Calculated properties

Within r²SCAN, TiIn2Sn [P2/m] is found to have a cohesive energy of 3.38 eV/atom and a N(EF) of 0.42 per eV per atom.
orthorhombic FeCrTe5 [Pnnm, no. 58] was studied in r2SCAN+rVV10, where its cohesive energy equals 3.20 eV/atom.
Within r²SCAN, triclinic Mg2Al2O5 [P-1, no. 2] is found to have a cohesive energy of 5.91 eV/atom.
tetragonal ZrFeSn2 [P4/nmm, no. 129] was studied in r²SCAN, where its cohesive energy equals 4.42 eV/atom.
triclinic IrMo3Te5 [P-1, no. 2] (NM calculation) was studied in r2SCAN+rVV10, where its cohesive energy equals 4.50 eV/atom and its N(EF) equals 0.37 per eV per atom.
monoclinic cobalt diphosphide (CoP2) [P2_1/c, no. 14] was studied in r²SCAN, where its cohesive energy equals 4.34 eV/atom.
Within r2SCAN+rVV10, rhombohedral Ga2GeSb [R3m, no. 160] (NM calculation) is found to have a cohesive energy of 3.27 eV/atom and a N(EF) of 0.123 per eV per atom.